Calculations on Br in an interstitial position in Ir [Fm$\bar{3}$m, no. 225] (P_HBr = P_H$_{2}$ = 1 bar, solid solution only, compounds not considered) with PBEsol on rescaled r²SCAN geometries (remark: not checked against measurements; the small cell strains the interstitial, raising its energy) yield a common logarithm of the equilibrium Br-to-host atom ratio in solid solution at 100 °C of -161.5, a common logarithm of the equilibrium Br-to-host atom ratio in solid solution at 400 °C of -92.1 and a common logarithm of the equilibrium Br-to-host atom ratio in solid solution at 800 °C of -59.8.
With ωB97M-V/SMD//B3LYP-D4, we obtain for the fourth transition state in the aqueous cleavage of the Ge-O bond of GeCl2(OH)-OGeH3 (a cluster model of GeO2) by acid hydrolysis with H3O⁺ (3 further explicit waters, etchant at 1 mol/L, associative path; at this point: Ge-O breaks) a Wiberg bond index (WBI) for the Ge-O bond to the departing group of 0.13, an IAO partial charge of the central Ge of 1.43 e and a charge of the departing O atom in the intrinsic atomic orbital basis of -0.83 e.
Calculations on the aqueous conversion of [Ga(C6H5O7)(OH)(H2O)2]⁻ (octahedral, singlet, ligand bound by 1 alcohol O and 2 carboxyl O, protonated at carboxyl O) to [Ga(C6H5O7)(OH)(H2O)]⁻ (trigonal bipyramidal, singlet, ligand bound by 1 alcohol O and 2 carboxyl O, protonated at carboxyl O) (balanced by liquid water; ligand, in any protonation state: citrate) with LC-ωPBE-D3(BJ)/SMD//B3LYP-D4 with no outer waters (remark: not checked against measurements) yield a Gibbs energy change under standard-state conditions at 25 °C of -5.2 kJ mol⁻¹.
With one-shot HSE06 on r²SCAN+rVV10 orbitals and geometries, we obtain for a free-standing (110) film of 6 cation layers cut from tetragonal (P42/nmc) ZrO2 (indexed on a 3.6 × 3.6 × 5.2 Å cell, with 2 × (O added as a peroxide) on each face per 26 Å² cell) (remark: this method missed its lab check; the k-mesh can miss a band edge) an ionization energy from the bulk VBM averaged over both surfaces of 9.16 eV.
Calculations on the reaction Mo(NtBu)2(NMe2)2 → Mo(NtBu)2(NMe2)* + NMe2* (Mo(NtBu)2(NMe2)2 = bis(tert-butylimido)bis(dimethylamido)molybdenum) at a full inhibitor layer of acetic acid (bound by AcOH → C2H3O2* + ½ H2; 5.6 per nm²), less one molecule per cell, on TiN(100) (clean surface) (simulation cell cross-section 1.78 nm²) with r²SCAN+rVV10 (remark: not checked against measurements; a structure isn't fully relaxed; from a constrained structure, not a true saddle) yield a transition-state level, with the zero of energy at the separated reactants of 1.01 eV, an activation energy from the adsorbed state of 2.14 eV and a ΔE$_{TS}$, inhibited minus uninhibited surface, each at its best site of 4.03 eV.
With TASK on r²SCAN geometries, we obtain for Ge (Fd-3m) doped with 1.85 at.% substitutional Sb (8.1×10²⁰ cm⁻³) (periodic dopants in the neutral charge state, undoped r2SCAN lattice vectors, spin-orbit effects omitted, bottom of the conduction band taken at L) (remark: not checked against measurements) a number of conduction-band electrons per donor of 1.
Calculations on the reaction O-H* + Hf(MeCp)2Me(OMe) → O-Hf(MeCp)2(OMe)* + CH4 (Hf(MeCp)2Me(OMe) = methoxo(methyl)bis(methylcyclopentadienyl)hafnium) on amorphous HfO$_{2}$ film surface with an areal OH density of 6.7/nm² (simulation cell cross-section 1.19 nm²) with ωB97M-V//r²SCAN+rVV10 (remark: r2SCAN+rVV10 missed its lab check on barriers; a lower path may exist; one patch of a glass that a learned potential made) yield an activation energy from the adsorbed state of 1.17 eV and a transition-state level, with the zero of energy at the separated reactants of -0.49 eV.
Calculations on an O atom (bonded to 1 In, 1 Ga and 1 Zn; 2.55 Å from the defect) at an O vacancy (charge +2; the missing O was bonded to 2 In, 1 Ga and 1 Zn; nearest metals Zn at 2.0 Å, In at 2.4 Å, Ga at 2.6 Å, In at 2.8 Å and Zn at 3.2 Å) in a-InGaZnO$_{4}$ (cooling rate 3 K/ps) with LAK on r²SCAN geometries (remark: such values missed their lab check; a learned potential made the glass) yield a ¹⁷O quadrupole coupling constant (C_Q) of 5.73 MHz.
With optB88-vdW//r²SCAN+rVV10, we obtain for the reaction HfCp2Cl2 → Hf(C5H5)2Cl* + Cl* (HfCp2Cl2 = dichlorobis(cyclopentadienyl)hafnium) at a full inhibitor layer of (dimethylamino)trimethylsilane (bound by SiMe3(NMe2) → SiC5H14N* + ½ H2; 1.9 per nm²), less one molecule per cell, on Ru (0001), bare (simulation cell cross-section 1.57 nm²) (remark: not checked against measurements) a reaction energy before product desorption, relative to the separated reactants of -1.55 eV.
Calculations on a Ga atom (bonded to 4 O; 3.66 Å from the defect) at an O vacancy (charge +2; the missing O was bonded to 1 In and 2 Ga; nearest metals Ga at 2.6 Å, In at 2.7 Å, Ga at 3.1 Å, Ga at 3.3 Å and Zn at 3.4 Å) in a-In–Ga–Zn–O with cation ratio In:Ga:Zn = 1:4:1 with r²SCAN (remark: not checked against measurements; a learned potential made the glass; includes a lasting rearrangement of the glass; without the cell's charged background, about 0.2 eV higher per unit of positive charge; with the core hole its sign may differ) yield an initial-state Ga 1s core-level shift (CLS) from the mean Ga binding energy in the defect-free film of -0.03 eV and an initial-state Ga 1s core-level binding energy shift relative to the same atom in the defect-free structure of -0.05 eV.
Calculations on a suspended (100)-oriented film, 0.61 nm in thickness, of Al$_{3}$Sc intermetallic [Pm$\bar{3}$m, no. 221] (3 atomic layers thick, Al-terminated top and bottom, top side covered with 6 ordered F adatoms per nm²) with r²SCAN yield a perpendicular offset Δz of F above the highest-lying atom of the film of 1.28 Å and a closest contact distance from adsorbed fluorine to any aluminum atom of 1.90 Å.
With harmonic transition-state theory on RPBE//rev-vdW-DF2, we obtain for the reaction RhCp(CO)2* → Rh(CO)2* + (Cp)* on Rh(111) precovered with 1.9 (Cp) per nm² (1.57 nm² cell) (remark: DFT didn't follow the whole path; may be too fast, as any rise to the separated fragments isn't counted) a log10 k$_{f}$(200 °C) in s⁻¹ of -7.1, a log10 k$_{f}$(300 °C) in s⁻¹ of -3.8, a log10 k$_{f}$(400 °C) in s⁻¹ of -1.5 and a common logarithm of the reaction probability per surface collision from the gas phase at 300 °C, layer blocking not included of -14.2.